Computed values

SrNiC2 [Amm2, #38]
functional: r2SCAN
energy of the nonpolar reference structure relative to the polar phase: 816 meV/atom

PtGeS [Pca2_1, #29]
functional: r2SCAN
energy of the nonpolar reference structure relative to the polar phase: 319 meV/atom

WMoS4 [Amm2]
functional: r²SCAN+rVV10
energy of the nonpolar reference structure relative to the polar phase: 838 meV/atom

Mg2Mo3O8 [P63mc]
functional: r²SCAN+U
energy of the nonpolar reference structure relative to the polar phase: 157 meV/atom

Ni2Mo3O8 [P6_3mc, #186]
functional: r²SCAN+U
energy of the nonpolar reference structure relative to the polar phase: 258 meV/atom

CsV2O4(IO3)3 [Ima2, #46]
functional: r2SCAN
energy of the nonpolar reference structure relative to the polar phase: 174 meV/atom

FeAsSe [P21]
functional: r2SCAN
energy of the nonpolar reference structure relative to the polar phase: 343 meV/atom

IrGeP [Pmn2_1, #31]
functional: r2SCAN
energy of the nonpolar reference structure relative to the polar phase: 643 meV/atom

Cs2S3 [Cmc2_1, #36]
functional: r²SCAN+rVV10
energy of the nonpolar reference structure relative to the polar phase: 302 meV/atom

ordered Hg0.2Cd0.8Se [P3m1, #156]
functional: r²SCAN+rVV10
energy of the nonpolar reference structure relative to the polar phase: 91.2 meV/atom

CdSbP [C2, #5]
functional: r²SCAN+rVV10
energy of the nonpolar reference structure relative to the polar phase: 291 meV/atom

wurtzite-stannite Cu2ZnGeS4 [Pmn2_1, #31]
functional: r2SCAN
energy of the nonpolar reference structure relative to the polar phase: 227 meV/atom